crystal & system & method & remark & electron affinity measured from the bulk E$_{C}$ to the mean of the two surface vacuum levels [eV] \\
\hline
a free-standing (100) film of 6 cation layers cut from polar orthorhombic (Pca21) HfO2 & polar axis c, with 4 H2O taken up on each face per 25 Å² cell & r2SCAN+rVV10 & not checked against measurements; some molecules are loosely bound and turn easily; sensitive to the arrangement of H; the k-mesh can miss a band edge & 0.65 \\